When a Ge dangling bond (backed by three O) with added F near the interface of GeO2 on Ge(111) (5.9 Å into the amorphous GeO2 from interface 2) is calculated with DFT (r2SCAN) (remark: one site in one model; the site was built around H, so may be tight; a lower structure may be missing; not checked against measurements), the energy gain on capture of a free F atom (positive if bound) without change of the charge state 0 is 5.31 eV and the F binding energy with respect to the isolated atom, Fermi energy at the conduction-band edge of Ge (positive if binding is favourable) is 5.27 eV.
We ran hybrid DFT (HSE06) on an O vacancy with added F near the interface of amorphous HfO2 on amorphous Al2O3 (0.9 Å into the amorphous HfO2 from interface 1) (remark: one site in one model; not checked against measurements) and found that its dissociation energy for release of a free F atom, E$_{F}$ = E$_{CBM}$ of a-HfO$_{2}$ is 4.71 eV.